Calculated properties

Within r2SCAN+rVV10, the reaction RuO4 → RuO3* + O* at a full inhibitor layer of diethyl sulfide (bound by Et2S → C2H5S* + C2H5*; 2.2 per nm²), less one molecule per cell, on clean (100) surface of TiN (1.78 nm² cell) (remark: not checked against measurements; other bonds change too) is found to have an adsorbed-product state energy with respect to the isolated reactants of -8.06 eV. Within RPBE//r2SCAN+rVV10, an inhibitor layer of butanethiol (bound by BuSH → C4H9S* + ½ H2) on bare Ru(10$\bar{1}$0) surface (0.92 nm² cell) (remark: r2SCAN+rVV10 missed its lab check on layers' densities and losses; its electronic state is in doubt) is found to have a saturation coverage θ$_{sat}$ (filled until no sites remain or further molecules gain over 2.0 eV less than the first) of 4.4 molecules per nm². The reaction O-H* + Hf(NEtMe)4 → O-Hf(NEtMe)3* + HNEtMe (Hf(NEtMe)4 = tetrakis(ethylmethylamido)hafnium) on amorphous SiO$_2$ dried to 1.4 free OH per nm², with strained Si atoms exposed (1.45 nm² cell, gas at 10 Pa) was studied in transition-state theory on rev-vdW-DF2//r2SCAN+rVV10 (remark: this method missed its lab check on sticking probabilities; no saddle was found; one patch of a glass that a learned potential made; the path is probably at a poor site; the slab has a lower form), where its log10(net TOF / s⁻¹) at 150 °C, without competing reactions equals 0.6, its log10(net TOF / s⁻¹) at 250 °C, without competing reactions equals 3.5 and its log10(net TOF / s⁻¹) at 350 °C, without competing reactions equals 4.0. Within HSE06-D3(BJ)//r2SCAN+rVV10, the reaction O-H* + SiCl4 → O-SiCl3* + HCl on amorphous HfO$_2$ surface with an OH density of 6.7 nm⁻² (1.19 nm² cell) (remark: not checked against measurements; one patch of a glass that a learned potential made) is found to have an adsorbed-product state energy with respect to the isolated reactants of -1.38 eV, a reaction energy between isolated reactants and isolated products of -1.03 eV and an energy required to desorb the gaseous product of 0.35 eV. The reaction Hf(NMe2)4 → Hf(NMe2)3* + NMe2* (Hf(NMe2)4 = tetrakis(dimethylamido)hafnium) at a full inhibitor layer of CF3C2H4SH (bound by CF3C2H4SH → C3H4SF3* + ½ H2; 6.1 per nm²) on bare W(110) surface (1.48 nm² cell) was studied in optB88-vdW//r2SCAN+rVV10 (remark: not checked against measurements; a surface atom is drawn up, over an unknown barrier; from a constrained structure, not a true saddle), where its saddle-point energy relative to the isolated reactants equals 8.89 eV, its transition-state energy relative to the adsorbed state equals 9.72 eV and its shift of the transition-state energy by the inhibitor, inhibited less uninhibited surface, each at its best site equals 11.85 eV. Triethylaluminium adsorbed on a full inhibitor layer of butanethiol (bound by BuSH → C4H9S* + ½ H2; 6.1 per nm²), less one molecule per cell, on bare Cu(111) (1.48 nm² cell) was studied in r2SCAN+rVV10, where its nearest-neighbor distance from the molecule's Al to inhibitor H equals 2.51 angstrom, its vertical distance of the precursor's Al above the undisturbed layer's highest heavy atom equals 1.7 angstrom and its Q$_{Bader}$(adsorbate) equals 0.00 e. Within transition-state theory on optB88-vdW//r2SCAN+rVV10, the reaction Mo(CO)6 → Mo(CO)5* + CO* at a full inhibitor layer of trimethylamine (bound by NMe3 → C3H8N* + ½ H2; 3.3 per nm²) on bare Mo(110) (1.54 nm² cell, gas at 10 Pa) (remark: not checked against measurements; from a constrained structure, not a true saddle; the rate leaves out the wait in a deeper state, so may be far too fast; the top may be a constrained point on the way into the layer; the top may be too high; with estimated vibrations) is found to have a log10(net TOF / s⁻¹) at 150 °C, without competing reactions of -0.4, a log10(net TOF / s⁻¹) at 250 °C, without competing reactions of -1.0 and a log10(net TOF / s⁻¹) at 350 °C, without competing reactions of -1.3. Within transition-state theory on optB88-vdW//r2SCAN+rVV10, the reaction [C6H5O]* + Ru(EtCp)2 → EtCp* + [C6H5O]Ru(EtCp) (Ru(EtCp)2 = bis(ethylcyclopentadienyl)ruthenium) at a full inhibitor layer of phenol (bound by phenol → C6H5O* + H*; 1.7 per nm²) on a-Si$_3$N$_4$ slab terminated by NH$_2$ (4.3 nm⁻²) and NH (4.3 nm⁻²) (1.16 nm² cell, gas at 10 Pa) (remark: not checked against measurements; from a constrained structure, not a true saddle; its edge-sharing tetrahedra may be unusually reactive; one patch of a glass that a learned potential made; the final products' energy is unknown; the slab has a lower form; with estimated vibrations) is found to have a log10(net TOF / s⁻¹) at 150 °C, without competing reactions of -51.5, a log10(net TOF / s⁻¹) at 250 °C, without competing reactions of -41.5 and a log10(net TOF / s⁻¹) at 350 °C, without competing reactions of -35.1.